Calculated properties

We ran transition-state theory on r2SCAN-D4//PBE0-D3(BJ) with Lindemann falloff on the gas-phase reaction Pt(CH3)3Cp → Pt(CH3)2 + cyclo[CH(CH3)CHCHCHCH] (remark: the same calculation in ωB97M-V missed its lab check on main-group rates) and found that its log10(k_uni/s⁻¹) at 300 °C, 100 Pa N2 buffer gas is -5.4. We ran r2SCAN ΔSCF on r2SCAN+rVV10 geometries on an F atom (in C2F3O2; bonded to C; one of 3 alike) of reacted CF3COOH (split into C2F3O2 (on Si) and H (on N)) on amorphous Si3N4 with 4.3 NH2 and 4.3 NH per nm² (coverage 0.86 per nm²) (remark: not checked against measurements; one small patch, and a learned potential made the glass; the surface is metastable, as it has a lower form; other products may be lower) and found that its F 1s CLS vs. C-bonded F in gas-phase CF3COOH is -1.69 eV, its F 1s initial-state shift vs. C-bound F in CF3COOH(g) is -0.76 eV and its final-state relaxation contribution to the F 1s chemical shift from fluorine bonded to carbon in the free CF3COOH molecule is -0.93 eV. When CH3CHCH3* dissociation to CH3CCH3* + H* on the (110) face of the γ phase of TiAl, Al-terminated is calculated with RPBE//rev-vdW-DF2 (remark: not checked against measurements), the reaction energy at infinite separation of the adsorbed species is 0.41 eV. We ran r2SCAN+rVV10 on a C atom (in C9H24HfN3; bonded to 3 H and C; 3.2 Å above the adsorbate-free surface's top heavy atom; one of 2 alike) of the adsorbed product of the step Hf(NEtMe)4 → Hf(NEtMe)3* + NEtMe* on bare α-Al2O3(0001) (coverage 0.73 per nm²) (remark: the product may have lower forms) and found that its interatomic distance between bonded C and H atoms is 1.09 Å and its carbon–carbon bond length is 1.52 Å. When a shorted capacitor of tetragonal (P4mm) PbTiO3 (001) between SrO-ended SrRuO3(001) electrodes (21 cation planes thick, ending in TiO2, cubic perovskite SrRuO3 strained to fit the film, abrupt single-domain model, planes counted from the interface that the polarization points away from) is calculated with r2SCAN+rVV10 (remark: not checked against measurements), the DOS at the Fermi level in cation layer 1 is 0.011 per eV per cation, the DOS at the Fermi level in cation layer 2 is 0.0022 per eV per cation, the DOS at the Fermi level in cation layer 3 is 0.00023 per eV per cation, the DOS at the Fermi level in cation layer 4 is 7.6e-05 per eV per cation, the DOS at the Fermi level in cation layer 5 is 1.1e-05 per eV per cation and the DOS at the Fermi level in cation layer 6 is 2.1e-06 per eV per cation. We ran HSE06 on r2SCAN geometries on a Zn atom (neighbours O at 1.95, 2.03, 2.03 and 2.06 Å; nearest metal In at 2.97 Å; 3.75 Å from the defect) at an O vacancy (charge +2; the missing O was bonded to 4 In; nearest metals In at 1.8 Å, In at 2.2 Å, In at 2.2 Å, In at 2.8 Å and In at 3.6 Å) in a-InGaZnO (In:Ga:Zn = 5:1:6) (remark: such values missed their lab check; a learned potential made the glass; includes a lasting rearrangement of the glass) and found that its ⁶⁷Zn C_Q is -16.2 MHz and its asymmetry parameter η of the electric field gradient tensor is 0.79. When a shorted capacitor of wurtzite Al0.67Sc0.33N (0001) between Al(111) electrodes (6 cation planes thick, ordered alloy with zigzag chains of the rarer cation, fcc Al strained to fit the film, abrupt single-domain model) is calculated with r2SCAN+rVV10 (remark: this method missed its lab check; the film is so thin that its interfaces distort its middle; an electrode reconstructed; includes any change in the interface's bonding), the electron barrier change ΔΦn upon polarization switching (away from the electrode minus toward it) is -0.20 eV, the change in electron barrier height on polarisation reversal (away from the electrode minus towards it, rescaled to a thick film) is -0.20 eV and the eff. screening length is -0.008 Å. We ran HSE06 on a substitutional Au atom in Ge (total spin moment of 0 μB in the +1 charge state and 1 μB in the 0 charge state) (remark: the spin is unsure; such values missed their lab check) and found that its free-to-bound emission linewidth at 0 K (electron capture in charge state +1) is 0.05 eV.